Task: estimate the transition-state theory on r2SCAN+rVV10 result for trimethylaluminium adsorbed on a full inhibitor layer of bis(dimethylamino)dimethylsilane (bound by SiMe2(NMe2)2 + H* → SiC4H12N* + C2H7N; 2.1 per nm²) on a-SiO2 slab with 4.1 surface OH per nm² (1.45 nm² slab cell, gas phase at 10 Pa) (remark: not checked against measurements; one patch of a glass that a learned potential made; the slab has a lower form; with estimated vibrations).
Answer: log10 of the equilibrium fractional coverage by the intact molecule, ignoring reactions (250 °C) -2.3